We ran r2SCAN+rVV10//rev-vdW-DF2 on the reaction MoO2(acac)2(g) + 15/16 (CH3)3CNH2(g) → Mo(s) + 19/8 CH3CCC(CH3)O(g) + 15/16 CH3CN(g) + 29/8 H2O(g) (acac: acetylacetonate) (remark: this method missed its lab check, putting depositions too far uphill) and found that its E_elec(products) − E_elec(reactants) is 8.79 eV, its reaction free energy at 200 °C with each gas at 1 bar is 4.10 eV, its reaction free energy at 300 °C with each gas at 1 bar is 3.20 eV and its reaction free energy at 400 °C with each gas at 1 bar is 2.31 eV. When the reaction Ti(CH3CH(CH3)O)4(g) + 4 SiHCl3(g) → TiSi2(s) + 2 SiCl4(g) + 4 CH3C(CH3)O(g) + 2 H2(g) + 4 HCl(g) is calculated with optB88-vdW//rev-vdW-DF2 (remark: this method missed its lab check, putting depositions too far uphill), the E_elec(products) − E_elec(reactants) is 9.22 eV, the reaction free energy at 200 °C with each gas at 1 bar is 3.69 eV, the reaction free energy at 300 °C with each gas at 1 bar is 2.70 eV and the reaction free energy at 400 °C with each gas at 1 bar is 1.71 eV. We ran RPBE//rev-vdW-DF2 on the reaction Rh(Me-amd)(CO)2(g) + 2 (CH3)2NNH2(g) → Rh(s) + 2 CH3NCH2(g) + 4 HCN(g) + 2 CO(g) + 11/2 H2(g) (Me-amd: N,N'-dimethylacetamidinate) (remark: this method missed its lab check, putting depositions too far uphill) and found that its E_elec(products) − E_elec(reactants) is 7.24 eV, its reaction free energy at 200 °C with each gas at 1 bar is -1.49 eV, its reaction free energy at 300 °C with each gas at 1 bar is -2.95 eV and its reaction free energy at 400 °C with each gas at 1 bar is -4.43 eV. We ran optB88-vdW//rev-vdW-DF2 on the reaction Ti(CH3CH(CH3)O)4(g) + 5 AlH3(N(CH3)3)(g) → TiAl(s) + 4 AlH2(CH3CH(CH3)O)(g) + 5 N(CH3)3(g) + 7/2 H2(g) (remark: this method missed its lab check, putting depositions too far uphill) and found that its E_elec(products) − E_elec(reactants) is 4.33 eV, its reaction free energy at 200 °C with each gas at 1 bar is -0.58 eV, its reaction free energy at 300 °C with each gas at 1 bar is -1.51 eV and its reaction free energy at 400 °C with each gas at 1 bar is -2.44 eV. We ran optB88-vdW//rev-vdW-DF2 on the reaction Ni(PF3)4(g) + Al(CH3)3(g) → NiAl(s) + 4 PF3(g) + 3/2 C2H6(g) (remark: this method missed its lab check, putting depositions too far uphill) and found that its E_elec(products) − E_elec(reactants) is -0.17 eV, its reaction free energy at 200 °C with each gas at 1 bar is -2.51 eV, its reaction free energy at 300 °C with each gas at 1 bar is -2.97 eV and its reaction free energy at 400 °C with each gas at 1 bar is -3.41 eV. We ran rev-vdW-DF2 on the reaction RuOF4(g) + 3 HCOOH(g) → Ru(s) + 3 CO2(g) + H2O(g) + 4 HF(g) (remark: this method missed its lab check, putting depositions too far uphill) and found that its E_elec(products) − E_elec(reactants) is -4.68 eV, its reaction free energy at 200 °C with each gas at 1 bar is -7.24 eV, its reaction free energy at 300 °C with each gas at 1 bar is -7.74 eV and its reaction free energy at 400 °C with each gas at 1 bar is -8.24 eV. We ran rev-vdW-DF2 on the reaction 2 RuCp2(g) + 3 SiH3N(CH3)2(g) → Ru2Si3(s) + 3 CH3NCH2(g) + 10 C2H2(g) + 6 H2(g) (remark: this method missed its lab check, putting depositions too far uphill) and found that its E_elec(products) − E_elec(reactants) is 21.96 eV, its reaction free energy at 200 °C with each gas at 1 bar is 10.23 eV, its reaction free energy at 300 °C with each gas at 1 bar is 8.11 eV and its reaction free energy at 400 °C with each gas at 1 bar is 5.97 eV. When the reaction Ir(EtCp)(chd)(g) + 9/2 CH3CH(CH3)OH(g) → Ir(s) + 9/2 CH3C(CH3)O(g) + 13/2 C2H4(g) (chd: 1,3-cyclohexadiene) is calculated with RPBE//rev-vdW-DF2 (remark: this method missed its lab check, putting depositions too far uphill), the E_elec(products) − E_elec(reactants) is 2.55 eV, the reaction free energy at 200 °C with each gas at 1 bar is -3.02 eV, the reaction free energy at 300 °C with each gas at 1 bar is -4.03 eV and the reaction free energy at 400 °C with each gas at 1 bar is -5.04 eV. We ran RPBE//rev-vdW-DF2 on the reaction Mo(s) + MoI4(g) → 2 MoI2(s) (remark: this method missed its lab check, putting depositions too far uphill) and found that its E_elec(products) − E_elec(reactants) is -1.06 eV, its reaction free energy at 200 °C with each gas at 1 bar is 0.14 eV, its reaction free energy at 300 °C with each gas at 1 bar is 0.38 eV and its reaction free energy at 400 °C with each gas at 1 bar is 0.61 eV. When the reaction Ni(CH2CHCH2)2(g) + 2 SiH3CH3(g) → NiSi2(s) + 2 CH3CHCH2(g) + H2(g) + 2 CH4(g) is calculated with r2SCAN+rVV10//rev-vdW-DF2 (remark: this method missed its lab check, putting depositions too far uphill), the E_elec(products) − E_elec(reactants) is -3.68 eV, the reaction free energy at 200 °C with each gas at 1 bar is -4.60 eV, the reaction free energy at 300 °C with each gas at 1 bar is -4.83 eV and the reaction free energy at 400 °C with each gas at 1 bar is -5.06 eV. We ran RPBE//rev-vdW-DF2 on the reaction Mo((CH3)3CN)2(N(CH3)2)2(g) + 2 SiH4(g) → MoSi2(s) + 2 CH3C(CH2)CH3(g) + 2 CH3NCH2(g) + 6 H2(g) + N2(g) (remark: this method missed its lab check, putting depositions too far uphill) and found that its E_elec(products) − E_elec(reactants) is 1.22 eV, its reaction free energy at 200 °C with each gas at 1 bar is -4.77 eV, its reaction free energy at 300 °C with each gas at 1 bar is -5.84 eV and its reaction free energy at 400 °C with each gas at 1 bar is -6.92 eV. We ran optB88-vdW//rev-vdW-DF2 on the reaction Co(EtCp)2(g) + 4 SiH3Cl(g) → CoSi2(s) + 2 cyclo[C(CHCH3)CHCHCHCH](g) + 2 SiCl2(g) + 7 H2(g) (remark: this method missed its lab check, putting depositions too far uphill) and found that its E_elec(products) − E_elec(reactants) is 3.12 eV, its reaction free energy at 200 °C with each gas at 1 bar is -1.07 eV, its reaction free energy at 300 °C with each gas at 1 bar is -1.82 eV and its reaction free energy at 400 °C with each gas at 1 bar is -2.58 eV. We ran r2SCAN+rVV10//rev-vdW-DF2 on the reaction WOF4(g) + 5/3 Si3H8(g) → WSi2(s) + 2 SiF2(g) + SiO(g) + 20/3 H2(g) (remark: this method missed its lab check, putting depositions too far uphill) and found that its E_elec(products) − E_elec(reactants) is 0.46 eV, its reaction free energy at 200 °C with each gas at 1 bar is -3.74 eV, its reaction free energy at 300 °C with each gas at 1 bar is -4.53 eV and its reaction free energy at 400 °C with each gas at 1 bar is -5.32 eV. When the reaction 2 IrAl(s) + Ir(CH2CHCH2)(CO)3(g) → Al2O3(s) + 3 Ir(s) + 19/4 C(s) + 5/4 CH4(g) is calculated with optB88-vdW//rev-vdW-DF2 (remark: this method missed its lab check, putting depositions too far uphill), the E_elec(products) − E_elec(reactants) is -10.53 eV, the reaction free energy at 200 °C with each gas at 1 bar is -9.72 eV, the reaction free energy at 300 °C with each gas at 1 bar is -9.56 eV and the reaction free energy at 400 °C with each gas at 1 bar is -9.38 eV. We ran optB88-vdW//rev-vdW-DF2 on the net reaction WF6(g) + 3H2(g) = W(s) + 6HF(g) (remark: this method missed its lab check, putting depositions too far uphill) and found that its E_elec(products) − E_elec(reactants) is 3.24 eV, its reaction free energy at 200 °C with each gas at 1 bar is 2.03 eV, its reaction free energy at 300 °C with each gas at 1 bar is 1.70 eV and its reaction free energy at 400 °C with each gas at 1 bar is 1.38 eV. We ran optB88-vdW//rev-vdW-DF2 on the reaction 4/9 RhAl(s) + AlH(CH3)2(g) → 2/9 Rh2Al5(s) + 1/12 Al4C3(s) + 7/4 CH4(g) (remark: this method missed its lab check, putting depositions too far uphill) and found that its E_elec(products) − E_elec(reactants) is -1.73 eV, its reaction free energy at 200 °C with each gas at 1 bar is -1.73 eV, its reaction free energy at 300 °C with each gas at 1 bar is -1.75 eV and its reaction free energy at 400 °C with each gas at 1 bar is -1.77 eV. When the reaction Ru(dmbd)(CO)3(g) + 2 [Al(CH3)2Cl]2(g) → RuAl2(s) + 2 Al(CH3)Cl2(g) + dmbd(g) + 3 CO(g) + 6 CH3(g) (dmbd: 2,3-dimethylbutadiene) is calculated with optB88-vdW//rev-vdW-DF2 (remark: this method missed its lab check, putting depositions too far uphill), the E_elec(products) − E_elec(reactants) is 14.52 eV, the reaction free energy at 200 °C with each gas at 1 bar is 7.39 eV, the reaction free energy at 300 °C with each gas at 1 bar is 6.09 eV and the reaction free energy at 400 °C with each gas at 1 bar is 4.80 eV. When the reaction Ru(acac)2(CO)2(g) + 1/2 Si2H6(g) → RuSi(s) + 2 CH3CHO(g) + 2 C2H4(g) + 4 CO(g) + 1/2 H2(g) (acac: acetylacetonate) is calculated with rev-vdW-DF2 (remark: this method missed its lab check, putting depositions too far uphill), the E_elec(products) − E_elec(reactants) is 4.96 eV, the reaction free energy at 200 °C with each gas at 1 bar is -0.72 eV, the reaction free energy at 300 °C with each gas at 1 bar is -1.81 eV and the reaction free energy at 400 °C with each gas at 1 bar is -2.88 eV. When the reaction 4 CoAl(s) + [Al(N(CH3)2)3]2(g) → 6 AlN(s) + 4 Co(s) + 3 C(s) + 9 CH4(g) is calculated with optB88-vdW//rev-vdW-DF2 (remark: this method missed its lab check, putting depositions too far uphill), the E_elec(products) − E_elec(reactants) is -14.72 eV, the reaction free energy at 200 °C with each gas at 1 bar is -20.23 eV, the reaction free energy at 300 °C with each gas at 1 bar is -21.20 eV and the reaction free energy at 400 °C with each gas at 1 bar is -22.15 eV. When the reaction Mo(s) + MoO2Cl2(g) → MoCl2(s) + MoO2(s) is calculated with RPBE//rev-vdW-DF2 (remark: this method missed its lab check, putting depositions too far uphill), the E_elec(products) − E_elec(reactants) is -0.61 eV, the reaction free energy at 200 °C with each gas at 1 bar is 0.58 eV, the reaction free energy at 300 °C with each gas at 1 bar is 0.81 eV and the reaction free energy at 400 °C with each gas at 1 bar is 1.04 eV. We ran RPBE//rev-vdW-DF2 on the reaction Ta(N(CH3)2)5(g) + 2/3 Si3H8(g) → TaSi2(s) + 5 CH3NCH2(g) + 31/6 H2(g) (remark: this method missed its lab check, putting depositions too far uphill) and found that its E_elec(products) − E_elec(reactants) is 3.67 eV, its reaction free energy at 200 °C with each gas at 1 bar is -2.94 eV, its reaction free energy at 300 °C with each gas at 1 bar is -4.11 eV and its reaction free energy at 400 °C with each gas at 1 bar is -5.28 eV. We ran r2SCAN+rVV10//rev-vdW-DF2 on the reaction 2 Ta(CH3O)5(g) + 11 [Al(CH3)2Cl]2(g) → Ta2Al(s) + 10 Al(CH3O)(CH3)2(g) + 11 Al(CH3)Cl2(g) + 13 CH3(g) (remark: this method missed its lab check, putting depositions too far uphill) and found that its E_elec(products) − E_elec(reactants) is 37.47 eV, its reaction free energy at 200 °C with each gas at 1 bar is 18.92 eV, its reaction free energy at 300 °C with each gas at 1 bar is 15.47 eV and its reaction free energy at 400 °C with each gas at 1 bar is 12.07 eV. When the reaction 8/7 MoSi2(s) + MoBr4(g) → 3/7 Mo5Si3(s) + SiBr4(g) is calculated with RPBE//rev-vdW-DF2 (remark: this method missed its lab check, putting depositions too far uphill), the E_elec(products) − E_elec(reactants) is -1.31 eV, the reaction free energy at 200 °C with each gas at 1 bar is -1.17 eV, the reaction free energy at 300 °C with each gas at 1 bar is -1.14 eV and the reaction free energy at 400 °C with each gas at 1 bar is -1.11 eV. We ran optB88-vdW//rev-vdW-DF2 on the reaction Nb(CH3O)5(g) + 2 SiCl4(g) → NbSi2(s) + 5 CO(g) + 7/2 H2(g) + 8 HCl(g) (remark: this method missed its lab check, putting depositions too far uphill) and found that its E_elec(products) − E_elec(reactants) is 16.03 eV, its reaction free energy at 200 °C with each gas at 1 bar is 5.44 eV, its reaction free energy at 300 °C with each gas at 1 bar is 3.62 eV and its reaction free energy at 400 °C with each gas at 1 bar is 1.79 eV.